{"formula": "Ti(NH₃)I₂* dissociation into TiI₂* and NH₃* on the N/Ti-terminated TiN(100) surface", "xc": "r2SCAN+rVV10//rev-vdW-DF2", "remark": "the same calculation in rev-vdW-DF2 missed its lab check; the top lies below the separated reactants or products", "activation barrier from the adsorbed reactant [eV]": 0.06}
{"formula": "adsorbate-free m-ZrO2(-111)", "case": "etch step CH3Cl(g) → CH3 (on 1 O) + Cl (on 1 Zr) (CH3Cl breaking its C-Cl bond), 1.33 nm² surface cell", "xc": "HSE06-D3(BJ)//r2SCAN+rVV10", "remark": "not checked against measurements", "adsorption energy before reaction (negative if bound) [eV]": -0.79, "reaction energy (from the separated reactants to the product) [eV]": -1.60}
{"formula": "CoAl", "sg": "Pm-3m", "case": "free-standing 1.2 nm thick (110) film, 6 atomic layers, with 8.9 N atoms/nm² adsorbed in an ordered layer on the top face", "xc": "DFT (PBEsol)", "remark": "not checked against measurements; the adsorbed layer is unstable against desorbing as molecules", "adsorption energy per N atom (against ½ N2, negative if bound, without zero-point energy) [eV]": 0.06}
{"formula": "gaseous SeO(OH)2", "case": "name: dihydroxooxoselenium", "xc": "B2GP-PLYP-D3(BJ)//ωB97X-D3(BJ)", "remark": "not checked against measurements", "vertical ionization energy [eV]": 11.07, "adiabatic ionization energy [eV]": 10.63, "adiabatic electron affinity (the anion is in loosely held pieces) [eV]": 1.95, "anion vertical detachment energy (the anion is in loosely held pieces) [eV]": 2.55}
{"formula": "gas-phase reaction e + MnBr(CO) → CO⁺ + MnBr + 2e", "xc": "ωB97M-V//ωB97X-D3(BJ)", "remark": "not checked against measurements; unsure, as CCSD(T) disagrees", "thermochemical threshold energy at 0 K [eV]": 14.82}
{"formula": "pristine Mo(110)", "case": "pyridine adsorbed, 1.12 nm² supercell", "xc": "transition-state theory on r2SCAN+rVV10", "Arrhenius activation energy of molecular desorption (250 °C) [eV]": 3.19, "log10 of the prefactor of molecular desorption in s⁻¹ (250 °C)": 18.3, "log10 of the rate constant of molecular desorption in s⁻¹ (150 °C)": -19.7, "log10 of the rate constant of molecular desorption in s⁻¹ (250 °C)": -12.4, "log10 of the rate constant of molecular desorption in s⁻¹ (350 °C)": -7.5, "log10 of the rate constant of molecular desorption in s⁻¹ (450 °C)": -4.0}
{"formula": "reaction Ir(acac)(CO)2(g) → Ir(s) + 3/2 C2H2(g) + 4 CO(g) + 2 H2(g)", "case": "acac: acetylacetonate", "xc": "optB88-vdW//rev-vdW-DF2", "remark": "this method missed its lab check, putting depositions too far uphill", "electronic reaction energy [eV]": 7.86, "reaction free energy with each gas at 1 bar (200 °C) [eV]": 2.52, "reaction free energy with each gas at 1 bar (300 °C) [eV]": 1.58, "reaction free energy with each gas at 1 bar (400 °C) [eV]": 0.63}
{"formula": "Ag", "sg": "Fm-3m", "case": "Si_Ag at the (111) intrinsic stacking fault, relative to the bulk site", "xc": "PBEsol on rescaled r2SCAN geometries (VASP)", "remark": "not checked against measurements", "site energy (1.2 Å from the fault's middle, in hexagonal stacking) [eV]": -0.059, "site energy (3.6 Å from the fault's middle, in cubic stacking) [eV]": -0.022}
{"formula": "amorphous WO3 with 4.1 OH per nm² (a model of tungsten's native oxide)", "case": "reaction [C5H13O2Si]* + Ru(tmm)(CO)3 → [C5H13O2Si]Ru(tmm)(CO)2* + CO (Ru(tmm)(CO)3 = tricarbonyl(trimethylenemethane)ruthenium) at a full inhibitor layer of trimethoxy(propyl)silane (bound by Si(nPr)(OMe)3 + H* → SiC5H13O2* + CH4O; 2.0 per nm²), 1.46 nm² cell, gas at 10 Pa", "xc": "transition-state theory on rev-vdW-DF2//r2SCAN+rVV10", "remark": "not checked against measurements; an unconfirmed saddle; one patch of a glass that a learned potential made; with estimated vibrations", "log10 of the rate constant of the reaction from the adsorbed state in s⁻¹ (250 °C)": -6.8}
{"formula": "a-InGaZnO4 at a low density of 4.75 g/cm³", "case": "In atom (bonded to 5 O at 2.05 to 2.20 Å), quenched sample no. 7, free of defects", "xc": "r2SCAN meta-GGA", "remark": "such values missed their lab check, which had only other elements; a learned potential made the glass", "quadrupole coupling C_Q of ¹¹⁵In [MHz]": 363, "field-gradient asymmetry η": 0.17}
{"formula": "thermal ALD of RhSi on Si-terminated MnP-type RhSi(011) (axes b < a < c) from Rh(acac)(CO)2, then SiH4, then H2", "case": "doses: 10 Pa for 2 s then 100 Pa for 10 s then 100 Pa for 10 s, with 5 s purges, acac: acetylacetonate", "xc": "a mean-field microkinetic model on optB88-vdW//rev-vdW-DF2 (worse than guessing on published processes)", "remark": "this model missed its lab check; growth from the precursor alone may be false; the precursor already loosens a ligand as it lands; the model has no sink for the precursor's carbon, so any that stays limits growth; self-limited growth, with solid SiO2 favoured", "net Rh growth per cycle (300 °C) [atoms/nm²]": 1.9, "net Si growth per cycle (300 °C) [atoms/nm²]": 2.5}
{"formula": "amorphous oxide of In and Zn in the atomic ratio 1:5", "case": "O atom (bonded to 1 In and 3 Zn; 3.64 Å from the defect) at an O vacancy holding one H (charge +1; as H on metal; the missing O was bonded to 3 In; nearest metals In at 2.1 Å, In at 2.2 Å, In at 2.9 Å, In at 3.5 Å and Zn at 3.6 Å)", "xc": "HSE06 on r2SCAN geometries", "remark": "such values missed their lab check; a learned potential made the glass", "quadrupole coupling C_Q of ¹⁷O [MHz]": 2.94}